Computed values

1. NH2-treated Ga dangling bond (N3 back-bonded) near the SiO2/GaN interface on the polar faces, depth 0.6 Å in the GaN, Ga-polar (0001) face against SiO2, interface 1: HISS (remark: one site in one model; a metastable level in HSE06; a lower structure may be missing; the passivant also bonds to other atoms; its depth differs with its charge; the same calculation in HSE06 missed its lab check) Fermi level position above the GaN VBM where the stable charge state changes between +2 and +1 1.45 eV, Fermi level position above the GaN VBM where the stable charge state changes between +1 and 0 0.66 eV